monoclinic Ga₂O₃, iron–magnesium defect pair (Fe_Ga–Mg_Ga), charge -1, spin 5/2, on the Ga site with 6 O at a mean 2.00 Å and the Ga site with 6 O at a mean 2.00 Å, about C1 symmetry, nucleus: Fe with 6 O at 1.89 to 2.17 Å, part of the defect and with the most spin; r2SCAN on HSE06 geometries (remark: transition-metal guests' couplings missed their lab check; the orbital term is left out, and may be large); ⁵⁷Fe isotropic HFC constant -16.7 MHz; anisotropic ⁵⁷Fe hyperfine coupling constant b (A∥ = a + 2b) 0.11 MHz
yttrium aluminum garnet (Y₃Al₅O₁₂), lithium interstitial (Liᵢ); DD-RSH-CAM (remark: a lower state may be missing; this method missed its lab check on levels); ZPL position for hole capture by a center of charge 0 7.32 eV; relaxation energy for hole capture in charge state 0 1.08 eV; mean energy of the phonons coupled to hole capture by a centre of charge 0 65 meV; lower bound on the Huang–Rhys factor S for hole capture in charge state 0 16.7; classical energy barrier for hole capture by multiphonon emission at charge 0 9.00 eV; emission maximum assuming radiative hole capture by a center of charge 0 6.24 eV
wet-etch step in which H₃PO₄ in water breaks the Ge-O bond of the GeO₂ cluster model Ge(OH)₃-OGe(OH)₃, 1 further explicit water, [etchant] = 1 M, associative path, not the lowest found; ωB97M-V/SMD//B3LYP-D4 (remark: this method missed its lab check); free energy of activation ΔG_act (25 °C, max. rise from reactants or any prior minimum) 41.5 kJ/mol
Si(100)-(2×1), with one H on each dimer atom, etch step (*Si)2(*SiH)SiBr + HBr(g) → (*Si)(*SiH)SiBr2 + *SiH (HBr breaking the Si-Si back bond), 1.18 nm² cell; r2SCAN+rVV10 (remark: its k-points omit Γ, so the gap may be too wide); E_HOMO (slab, before reaction, vs. vacuum) -5.46 eV; lowest unoccupied orbital energy of the initial slab on the absolute vacuum scale -3.78 eV; highest occupied orbital energy ε_HOMO of the slab relative to E_vac (post-step, any volatile product removed) -5.63 eV; E_LUMO − E_vac of the slab (after the step, any gaseous product desorbed) -3.87 eV
amorphous In-Ga-Zn oxide (In:Ga:Zn = 3:2:1), O atom (bonded to 2 In, 1 Ga and 1 Zn; 3.98 Å from the defect) at interstitial H (charge +1; as a hydroxyl; nearest metals Ga at 2.4 Å, In at 2.6 Å, Ga at 2.7 Å, Ga at 3.1 Å and Ga at 3.2 Å); HSE06 on r2SCAN geometries (remark: such values missed their lab check; a learned potential made the glass; includes a lasting rearrangement of the glass); oxygen-17 quadrupolar coupling C_Q 5.05 MHz
unsaturated bond on a Ga atom bonded to three N atoms, close to the interface of SiO₂ on the polar faces of Al₀.₂₅Ga₀.₇₅N, 0.6 Å into the Al0.25Ga0.75N from interface 1, the metal face, (0001), of Al0.25Ga0.75N against SiO2, total charge 0, reaction: among the atoms of Ga-H + HF, a step that breaks Ga-H and F-H and forms Al-F and H-H; r2SCAN + harmonic transition-state theory (remark: one path at one site in one model; a more direct path may be much lower; an end point may not be fully relaxed; only H's modes are counted; no tunnelling; not checked against measurements); hydrogen-to-deuterium isotope effect on the backward reaction rate at 125 °C 1.8; hydrogen-to-deuterium isotope effect on the backward reaction rate at 400 °C 1.5
Cu-site S at the Al-terminated θ-CuAl₂(001)–BLG coincidence interface, 1 solute per 1.08 nm², 3:20 surface-cell coincidence, twist 15°, graphene strain 3.5% and -0.4%; r2SCAN+rVV10 (remark: not checked against measurements; an idealized interface, with no sites tried inside the graphene); free-surface segregation energy from its most stable form, off the lattice sites beside an empty Cu site, in bulk CuAl2 (negative if bound) (solute on the CuAl2 fracture surface) -2.10 eV
bare θ-TaN(0001), ending in Ta, ordered monolayer of the thiol C6H6S (R-SH → RS* + ½ H2, R = phenyl), 4.48 molecules per nm², 2 per cell; rev-vdW-DF2 (remark: not checked against measurements; the uncoated surface has a lower, rebuilt form; a ring has leant over, and binds through its carbons); SAM formation energy per molecule vs the unfunctionalized surface and gas-phase precursor (negative if exothermic) -3.40 eV; grafting energy per unit area from the vapour onto the ungrafted surface (negative = favourable) -15.3 eV/nm²
adsorbate-free Ta(110) surface, ordered monolayer of the amine C6H7N (R-NH2 → RNH2*, R = phenyl), 5.21 molecules/nm², 2 per cell; rev-vdW-DF2 (remark: this kind of calculation missed its lab check; such tilts were far too large; not every molecule is bonded to the surface); average tail tilt angle from the surface normal 35 °
OH/H₂O-terminated GaN(0001) (3:1, one adsorbate on each top Ga atom), In atom (in C2H6In; bonded to 2 C, and to 2 O of the surface) of the adsorbed product of the step O-H* + InMe3 → O-InMe2* + CH4, surface coverage 0.95 nm⁻²; PBEsol ΔSCF on r2SCAN+rVV10 geometries (remark: not checked against measurements; the slab has an unscreened polarization field; the surface is metastable, as it has a lower form; the product may have lower forms); ΔBE(In 3d5/2) vs. In bonded to 3 C in InMe3(g) -1.01 eV
PtAl2 (Fm-3m), interstitial O, having pushed one Pt off its site; DFT-PBEsol (remark: not checked against measurements; a lower pair with a displaced host atom isn't counted); formation energy relative to the most stable O site in the extreme Pt-rich limit, where a native defect has zero formation energy 0.00 eV; formation energy relative to the most stable O site in the extreme Al-rich limit, where a native defect has zero formation energy 0.84 eV; formation energy relative to the most stable O site, at the midpoint of the chemical potential range 0.24 eV
AlN(0001), with three F for every four top Al atoms, surface Al atom (bonded to F and 3 N; 1.7 Å below the adsorbate-free surface's top heavy atom; one of 3 alike) beside intact adsorbed aniline, coverage 1.00 per nm²; r2SCAN ΔSCF on r2SCAN+rVV10 geometries (remark: its lab check passed, but had no case like this; the slab has an unscreened polarization field; the slab's own field lowers the top's lines by roughly 0.55 eV against the substrate's; its calibration, in a metal, may not carry over; a bond of the surface opens); Al 2p3/2 core-level binding energy (CLBE, from the surface's pre-adsorption vacuum level, aligned to one measured peak) 79.71 eV
gas-phase protolysis Ti(CH3)(NH2)Cp2 + NH3 → Ti(NH2)2Cp2 + CH4; transition-state theory with Eckart tunneling on PW6B95-D3(BJ)//ωB97X-D3(BJ) (remark: the same calculation in ωB97M-V missed its lab check on rates); log10 rate constant (cm3 molecule-1 s-1, 100 °C, high-P limit) -33.5; log10 rate constant (cm3 molecule-1 s-1, 200 °C, high-P limit) -29.2; log10 rate constant (cm3 molecule-1 s-1, 300 °C, high-P limit) -26.4; log10 rate constant (cm3 molecule-1 s-1, 400 °C, high-P limit) -24.3
tetragonal rutile SnO₂, antimony–zinc defect pair (Sb_Sn–Zn_Sn), charge +1, spin 1, about C1 symmetry, nucleus: Sn with 6 O at 2.00 to 2.14 Å, 2.14 Å from the atom with the most spin; DFT-HSE06 (remark: the isotropic part lacks core polarization); Fermi contact term of the ¹¹⁹Sn hyperfine interaction 71.6 MHz; axial component b of the tin-119 hyperfine tensor (A∥ = A_iso + 2b) 2.66 MHz
amorphous Ga-Zn oxide (Ga:Zn = 1:5), O atom (bonded to 1 Ga and 3 Zn; 3.56 Å from the defect) at interstitial H (charge +1; as a hydroxyl; nearest metals Zn at 2.3 Å, Zn at 2.3 Å, Zn at 2.4 Å, Zn at 2.6 Å and Zn at 2.9 Å); DFT-r2SCAN (remark: such values missed their lab check; a learned potential made the glass); oxygen-17 quadrupolar coupling C_Q -1.61 MHz; EFG asymmetry parameter η 0.52
amorphous Ga-Zn oxide (Ga:Zn = 1:2), O atom (neighbours Ga at 1.90 Å (which has 4 O), Ga at 2.00 Å (5 O), Zn at 2.03 Å (4 O), Zn at 2.09 Å (4 O)), defect-free, quenched sample 4, 1 eV broadening, energy scale calibrated to ZnO's measured peak; LAK with a full core hole on r2SCAN geometries (remark: such values missed their lab check; a learned potential made the glass); O K-edge onset energy (σ = 0.25 Mb) 532.36 eV; O K-edge absorption centroid position in the 528–548 eV window 538.85 eV; O K-edge NEXAFS peak position (1st of 2) 534.2 eV; O K-edge absorption peak energy (2nd of 2 peaks) 537.8 eV